DFT results

L10 PdZn (P4/mmm)
functional: RPBE + Boltzmann transport with electron-phonon scattering
remark: the same calculation in r2SCAN missed its lab check on Hall coefficients for a constant mean free path; so anisotropic that a polycrystal's value can lie far from the mean
ordinary weak-field Hall coefficient at 295 K (negative if electron-like) (field along a): 0.005 ×10⁻¹⁰ m³/C
ordinary weak-field Hall coefficient at 295 K (negative if electron-like) (field along c): 1.26 ×10⁻¹⁰ m³/C
ordinary weak-field Hall coefficient at 295 K (negative if electron-like) (averaged over directions): 0.424 ×10⁻¹⁰ m³/C
phonon-limited Hall mobility at 295 K (from the means over directions): 10 cm²/(V s)

gaseous SnH3(NMe2), name: (dimethylamido)trihydridotin
functional: ωB97M-V//ωB97X-D3(BJ)
remark: the ion is at best metastable
Sn 5p share of the extra electron's orbital in the relaxed anion: 42 %
N 2p share of the extra electron's orbital in the relaxed anion: 18 %
H 1s share of the extra electron's orbital in the relaxed anion: 17 %
Sn 5s share of the extra electron's orbital in the relaxed anion: 15 %
share of the extra electron's orbital in the relaxed anion that lies outside the free atoms' occupied shells: 5 %
root-mean-square radius of the extra electron's orbital in the relaxed anion: 2.2 Å

gaseous N-methylmethanimine (MeNCH2), C atom (bonded to 2 H and N), single molecule in vacuum
functional: HSE06 ΔSCF on r2SCAN+rVV10 geometries
core-level C 1s binding energy (from the vacuum level, calibrated to one measured line): 291.91 eV
core-level C 1s binding-energy shift (relative to C bonded to 4 H in gaseous CH4): 1.07 eV

a-Al₂O₃ (7.2 OH/nm²), reaction O-H* + HfCl4 → O-HfCl3* + HCl at a full inhibitor layer of ethanol (bound by EtOH + OH* → C2H5O* + H2O; 5.4 per nm²), less one molecule per cell,, A = 1.11 nm² per cell
functional: r2SCAN+rVV10
remark: not checked against measurements; one patch of a glass that a learned potential made; the slab has a lower form
transition-state energy (relative to the separated reactants): -0.54 eV
activation barrier (from the adsorbed state): 0.96 eV
shift of the transition-state energy by the inhibitor (inhibited less uninhibited surface, each at its best site): 1.15 eV
reaction energy (from the separated reactants to the adsorbed products): -0.56 eV
reaction energy (from the separated reactants to the separated products): -0.85 eV

InGaZnO₄ (amorphous, low density, 5.24 g/cm³), Ga atom (bonded to 4 O; 3.98 Å from the defect) at an O vacancy holding one H (charge -1; as H on metal; the missing O was bonded to 2 In and 2 Zn; nearest metals In at 1.7 Å, Zn at 1.8 Å, In at 2.1 Å, Zn at 2.3 Å and Ga at 3.4 Å)
functional: r2SCAN meta-GGA
remark: not checked against measurements; a learned potential made the glass; it may ionize in a larger cell; metals trap two of the electrons, and in HSE06 such forms are almost never as stable as charge +1; without the cell's charged background, about 0.2 eV higher per unit of positive charge; with the core hole its sign may differ
initial-state Ga 1s binding-energy shift (relative to its element's mean in the defect-free film): -0.28 eV
initial-state Ga 1s binding-energy shift (relative to the same atom without the defect): -0.03 eV

the gas-phase dissociative ionization e⁻ + CoCl2(C2H4) → CoCl2⁺ + C2H4 + 2 e⁻
functional: PBE0-D3(BJ)//ωB97X-D3(BJ)
remark: not checked against measurements
thermochemical threshold energy at 0 K: 10.99 eV

wurtzite GaN with Mg on 4.17% of the cation sites and Hf on 4.17% of the cation sites, stress-free, one quasi-random Ga44Mg2Hf2N48 cell
functional: DFT-LDA
remark: the same calculation in HSE06 missed its lab check
calculated band gap (counting any defect levels): 2.1 eV

the reaction NbCl5(g) + 13/2 SiH2I2(g) → NbSi2(s) + 5/4 SiCl4(g) + 13/4 SiI4(g) + 13/2 H2(g)
functional: optB88-vdW//rev-vdW-DF2
remark: this method missed its lab check, putting depositions too far uphill
electronic reaction energy: -1.84 eV
reaction free energy with each gas at 1 bar (200 °C): -3.04 eV
reaction free energy with each gas at 1 bar (300 °C): -3.24 eV
reaction free energy with each gas at 1 bar (400 °C): -3.46 eV

bare Si(100), with buckled dimers (p(2×2)), methylsilane adsorbed, 1.18 nm² cell
functional: HSE06-D3(BJ)//r2SCAN+rVV10
remark: not checked against measurements
molecular adsorption energy (negative if bound): -0.73 eV

C (Fd-3m), in biaxial tension in (110), equal strains in the plane, free along its normal
functional: r2SCAN meta-GGA
remark: on a coarse k-mesh that may miss the band edges
band gap (at r2SCAN's highest stress): 0.68 eV

beta-silicon nitride (P6₃/m), interstitial Rh atom, total magnetization (μB): 0 for q = -1, 1 for q = -2
functional: r2SCAN meta-GGA
remark: one charge is never the lowest (negative U); this method missed its lab check
transition level above valence band (-1/-2): 4.75 eV
transition level below conduction band (-1/-2): 0.24 eV

metal-insulator-metal stack of monoclinic (010) HfO₂ with (001) TiN electrodes and an additional oxygen dose of 3.7 × 10¹⁴ atoms/cm², Ti atom (bonded to 2 O at 1.93 to 2.21 Å and 4 N at 2.02 to 2.25 Å; bonded to the added O; in the electrode's outer plane) at O on N's site (in the electrode's outer plane) in a stack
functional: LAK ΔSCF on r2SCAN geometries
remark: atoms' shifts narrowly missed their lab check; one small model of the interface
core-level Ti 2p3/2 binding energy (from the Fermi level, calibrated to one measured line): 455.81 eV
core-level Ti 2p binding-energy shift (relative to the mean line inside the electrode without the defect): 0.98 eV

a single Ru adatom on one layer of pseudomorphic Ag on Mo(110)
functional: transition-state theory on RPBE with r2SCAN+rVV10's prefactor
remark: not checked against measurements; the clean slab's structure differs between functionals; the added element's arrangement is assumed; the prefactor is assumed, and may be tenfold off
rate per path of exchange with a surface atom (25 °C): 52000 s⁻¹
rate per path of exchange with a surface atom (100 °C): 1.8e+06 s⁻¹
rate per path of exchange with a surface atom (250 °C): 1e+08 s⁻¹
rate per path of exchange with a surface atom (400 °C): 9.5e+08 s⁻¹

a shorted capacitor of polar (Pca21) Hf0.5Zr0.5O2 (001) between W(110) electrodes, 8 cation planes thick, ordered alloy, bcc W strained to fit the film, abrupt single-domain model, polarization counted from cubic fluorite, with W in place of all the outermost cations and 1 O added for each outermost cation at its top interface, polarized toward the top interface
functional: RPBE on r2SCAN+rVV10 geometries
remark: the same calculation in HSE06 missed its lab check
electron barrier (interface that the polarization points away from): 1.39 eV
electron barrier (interface that the polarization points toward): 1.21 eV
hole barrier (interface that the polarization points away from): 2.77 eV
hole barrier (interface that the polarization points toward): 2.95 eV

tetragonal SrTiO₃(001) (clean, SrO-terminated), etch step *OH + *OH → *O + H2O(g) (H2O forming from OH and a neighbouring OH; once the site has reacted with 2 HF), surface area of 1.21 nm² per cell
functional: HSE06-D3(BJ)//r2SCAN+rVV10
remark: not checked against measurements; a better way to the gas may need less
desorption energy of the gaseous product: 1.06 eV

HZO (P2₁), S atom occupying an O lattice site, ordered alloy structure, 2a position with a local environment of 2 Zr, 1 Hf and 1 O, site–neighbour distances averaging 2.21 Å
functional: HSE06 hybrid DFT
remark: a charge may not be stable; the host's gap may be too narrow
transition level above valence band (-1/-2): 5.43 eV
transition level below conduction band (-1/-2): 0.32 eV

gaseous MnH(CO)5, name: pentacarbonylhydridomanganese
functional: ωB97M-V//ωB97X-D3(BJ)
C 2p share of the extra electron's orbital in the relaxed anion: 42 %
Mn 3d share of the extra electron's orbital in the relaxed anion: 24 %
O 2p share of the extra electron's orbital in the relaxed anion: 22 %
C 2s share of the extra electron's orbital in the relaxed anion: 7 %
share of the extra electron's orbital in the relaxed anion that lies outside the free atoms' occupied shells: 5 %
root-mean-square radius of the extra electron's orbital in the relaxed anion: 2.0 Å

α-gallium nitride, Ag atom occupying a Ga lattice site, lowest-energy configuration for each charge state
functional: HSE06 hybrid DFT
remark: not checked against measurements
relaxation volume (charge 0): 7.4 Å³
slope of the formation energy with tensile biaxial strain in the (001) plane (charge 0): -154 meV/%
slope of the formation energy with tensile strain under uniaxial stress along [100] (charge 0, minimum over orientations): -66 meV/%
slope of the formation energy with tensile strain under uniaxial stress along [100] (charge 0, maximum over orientations): -25 meV/%

an O vacancy with added S near the interface of amorphous HfO2 on amorphous In3GaZn2O8, 0.5 Å into the amorphous In3GaZn2O8 from interface 1
functional: r2SCAN meta-GGA
remark: one site in one model; not checked against measurements
binding energy (positive if bound) relative to a free S atom (charge +1 before and after): 3.03 eV
binding energy (positive if bound) relative to a free S atom (charge 0 before and after): 3.61 eV
binding energy (positive if bound) relative to a free S atom (Fermi level at the CBM of amorphous In3GaZn2O8): 3.61 eV

an adlayer of atomic C on Rh(211), 1.07 nm² cell
functional: optB88-vdW//rev-vdW-DF2
remark: the surface itself rearranges; lies above a mixture of thinner and denser layers in rev-vdW-DF2
mean formation energy per adsorbate (15.0 per nm², against CH4(g) and H2(g)): 2.03 eV

zinc-blende GaP (F-43m), Sb on Ga's site, charge +2, no free-carrier scattering, 1e20 defects/cm³
functional: HSE06 (partly with r2SCAN force constants) + T-matrix and Boltzmann transport
remark: the same calculation in r2SCAN missed its lab check on dopants that give free carriers; the defect's scattering is probably a little low
lattice thermal conductivity at 300 K (with only the defect's force-constant change): 89.5 W/(m K)

gas-phase silylation reaction BCl₃ + SiH₄ → BCl₂SiH₃ + HCl
functional: transition-state theory with Eckart tunneling on CCSD(T)//ωB97X-D3(BJ)
remark: not checked against measurements
log10 of the rate constant in cm³ molecule⁻¹ s⁻¹ (100 °C, high-pressure limit): -39.2
log10 of the rate constant in cm³ molecule⁻¹ s⁻¹ (200 °C, high-pressure limit): -33.5
log10 of the rate constant in cm³ molecule⁻¹ s⁻¹ (300 °C, high-pressure limit): -29.7
log10 of the rate constant in cm³ molecule⁻¹ s⁻¹ (400 °C, high-pressure limit): -27.1

threefold-coordinated Si with back bonds to one Ge, one O and one Si near the interface of HfO₂/SiO₂ on Si-strained Si₀.₇₅Ge₀.₂₅(001), 0.6 Å into the Si0.75Ge0.25 from interface 1, the upper (001) face of Si0.75Ge0.25 against SiO2, total charge 0, reaction: Si• + HCl → Si-Cl + H
functional: HISS
remark: one path at one site in one model; the released atom ends up bonded, not free; an end point may not be fully relaxed; the products have a lower arrangement; not checked against measurements
energy of the final state relative to the neutral dangling bond alone and HCl in the gas: 0.12 eV

Cu at the (10-13)[1-210] symmetric tilt grain boundary in hcp Ru, substituting for Ru, 1.5 solute atoms per nm²
functional: LAK + Landauer transport
remark: the same calculation in r2SCAN missed its lab check on pure metals' clean boundaries; may not be converged
specific resistance added to the clean boundary's: 0.059 fΩ m²
specific resistance: 0.377 fΩ m²
mean electron reflection probability: 40.1 %
Landauer conductance per area: 1.063 ×10¹⁵ S/m²